TeSe₃O₉ (space group Cc)
functional: DFT (r2SCAN)
nearest-neighbour bond length d(Se–O): 1.61 Å
nearest-neighbour bond length d(Te–O): 1.80 Å

TaNb2Mo3 (space group P4/mmm)
functional: DFT (r2SCAN)
remark: metallic, and in good metals electrons carry most of the heat
electronic thermal conductivity from the Wiedemann–Franz law at 300 K: 150 W/(m·K)
K/G: 2.97
vl: 5.55 km/s
shear wave velocity: 2.68 km/s
average sound velocity: 3.01 km/s
θD: 351 K
κ_min: 0.93 W/(m·K)

HfSc₂K₂Se₆ (space group C2/m)
functional: r2SCAN+rVV10 shifted to the HSE06 gap
calculated blueshift of the absorption onset from the bandgap: 0.84 eV
optical absorption edge at 10 μm⁻¹ (direct transitions only): 2.91 eV
direct optical absorption coefficient α at λ = 589 nm: 0.00 per μm
ideal solar cell efficiency η (thickness L = 0.5 μm, direct absorption): 4.3 %

SnAlCsF₆ (space group Cm)
functional: r2SCAN shifted to the HSE06 gap
refractive index (589 nm, 16° from c): 1.56
RI at 589 nm (along b): 1.58
refractive index at 589 nm in a direction 16° from the a axis: 1.59

CuSc₃C₂ (space group P6₃/mmc)
functional: DFT (r2SCAN)
G: 52.7 GPa
E-modulus: 134 GPa
transverse contraction ratio: 0.27
density: 4.05 g cm⁻³
incompressibility K: 94.5 GPa
universal anisotropy factor AU: 0.26

AcOHBr₂ (space group P2₁/m)
functional: r2SCAN+rVV10
E(VB) − E(VB−1): 0.02 eV

TlNa₃As₂ (space group Ibam)
functional: r2SCAN+rVV10
nearest-neighbour bond length d(Tl–As): 2.51 Å
nearest-neighbour bond length d(Na–As): 2.96 Å

CoAg₂F₅ (space group Pbam)
functional: r2SCAN+U+rVV10
d ln M/d ln V: 0.00
incompressibility K: 79.3 GPa

GaPd₂Sc₄ (space group R3̄m)
functional: DFT (r2SCAN)
bandwidth of hyperbolic dispersion: 0.00 eV
mean imaginary dielectric constant ε₂ due to interband transitions at wavelengths of 800 to 2500 nm: 35

Au₃PdLa (space group P2₁/m)
functional: DFT (r2SCAN)
per-atom electron population of the occupied La(5d) states: 2.1
EF-referenced center of mass of the occupied La 5d partial DOS: -3.11 eV
per-atom electron population of the occupied La(4f) states: 0.2
EF-referenced center of mass of the occupied La 4f partial DOS: -2.71 eV
per-atom electron population of the occupied Pd(4d) states: 9.3
EF-referenced center of mass of the occupied Pd 4d partial DOS: -2.92 eV

Ca₄AsNSe (space group I4mm)
functional: hybrid DFT (HSE06)
calculated lowest direct bandgap: 2.10 eV
calculated Eg (with SOC): 1.76 eV

Mn4AlGe (space group Pmc21)
functional: DFT (r2SCAN)
nearest-neighbour bond length d(Mn–Al): 2.58 Å
nearest-neighbour bond length d(Mn–Ge): 2.65 Å